Calculated properties

(111) face of bare copper, ordered monolayer of the phosphonic acid C6H7O3P (R-PO(OH)2 → RPO3* + H2, R = phenyl), 5.21 molecules per nm², 2 per cell / optB88-vdW on rev-vdW-DF2 geometries (remark: not checked against measurements; includes a rearrangement of the surface; without spin, though the layer may be magnetic) / energy change per molecule on reaction of the gas with the uncoated surface (negative if energy is released): -0.53 eV
(0001) face of bare cobalt, ordered monolayer of the carboxylic acid C9H18O2 (R-COOH → RCOO* + ½ H2, R = octyl), 5.44 molecules per nm², 2 per cell / optB88-vdW on rev-vdW-DF2 geometries (remark: not checked against measurements) / energy change per molecule on reaction of the gas with the uncoated surface (negative if energy is released): -1.98 eV
bare rutile SnO2(110), ordered monolayer of the phosphonic acid C18H39O3P (R-PO(OH)2 → RPO3H* + H*, R = octadecyl, H* on a surface anion), 4.66 molecules per nm², 2 per cell / optB88-vdW on rev-vdW-DF2 geometries (remark: not checked against measurements; sensitive to the slab's thickness; not every molecule is bonded to the surface; protons moved, so the layer isn't quite the equation's product) / energy change per molecule on reaction of the gas with the uncoated surface (negative if energy is released): -4.76 eV
(110) face of bare tantalum, ordered monolayer of the thiol C8H18S (R-SH → RS* + ½ H2, R = octyl), 3.72 molecules per nm², 2 per cell / r2SCAN+rVV10 on rev-vdW-DF2 geometries (remark: not checked against measurements) / energy change per molecule on reaction of the gas with the uncoated surface (negative if energy is released): -3.71 eV / WF of the uncoated surface: 5.01 eV